Simulation summary

| compound | symmetry | theory | remark | B$_{0}$ [GPa] |
|---|---|---|---|---|
| rhombohedral Ga$_{2}$In$_{3}$As$_{4}$Sb | R3m, rhombohedral | optPBE-vdW | - | 46 |
| rhombohedral Ga$_{2}$GeS | R$\bar{3}$m, rhombohedral | DFT-PBEsol | - | 70 |
| HfFe2Pd9 | P-3m1 | MACE-MPA-0 (machine-learned potential) | not the ground state | 170 |
| rhombohedral Cd$_{7}$Se$_{6}$Te | R3m, rhombohedral | DFT-PBEsol | - | 50 |
| Mg2Cd3Se3Te2 | R3m | DFT-PBEsol | - | 45 |
| Sr2ZnO3 | Pnma | MACE-MPA-0 (machine-learned potential) | - | 82 |
| monoclinic In$_{3}$GaP$_{3}$Sb | Cm, monoclinic | DFT-PBEsol | - | 59 |
| orthorhombic Rh$_{5}$WMo$_{2}$ | Amm2, orthorhombic | MACE-MPA-0 (machine-learned potential) | - | 291 |